DFT results

At the r2SCAN level, interstitial F in amorphous In-Ga-Zn oxide (In:Ga:Zn = 1:1:2) (charge -1, as a fluoride ion, with F bonded to Zn at 2.01 Å, In at 2.15 Å) (remark: a learned potential made the glass) shows a largest harmonic vibrational wavenumber with only the defect atoms free to move of 391 cm⁻¹ and a Bader charge on that F atom of -0.80 e.
At the r2SCAN level, interstitial fluorine in amorphous indium gallium zinc oxide (In:Ga:Zn = 2:2:1) (charge: -1, species: fluoride, F neighbors: Zn 2.00 Å, In 2.23 Å, In 2.30 Å) (remark: a learned potential made the glass) shows a largest harmonic vibrational wavenumber with only the defect atoms free to move of 367 cm⁻¹ and a Bader charge on that F atom of -0.80 e.
According to r2SCAN, F_O in amorphous In-Ga oxide (In:Ga = 3:1) (charge: +1, species: fluoride, F neighbors: Ga 1.95 Å, In 2.27 Å, In 2.36 Å) (remark: a learned potential made the glass) has a largest harmonic vibrational wavenumber with only the defect atoms free to move of 392 cm⁻¹ and a Bader charge on that F atom of -0.80 e.
At the r2SCAN level, interstitial fluorine in amorphous indium gallium zinc oxide (In:Ga:Zn = 1:4:1) (fluorine incorporated as fluoride, bridging gallium (1.83 Å) and zinc (2.46 Å), defect charge -1) (remark: a learned potential made the glass) shows a largest harmonic vibrational wavenumber with only the defect atoms free to move of 498 cm⁻¹ and a Bader charge on that F atom of -0.80 e.
According to r2SCAN, F on O's site in amorphous InGaZnO4 (cooled at 270 K/ps) (charge +1, as a fluoride ion, with F bonded to Zn at 2.04 Å, In at 2.33 Å, In at 2.35 Å) (remark: a learned potential made the glass) has a largest harmonic vibrational wavenumber with only the defect atoms free to move of 321 cm⁻¹ and a Bader charge on that F atom of -0.80 e.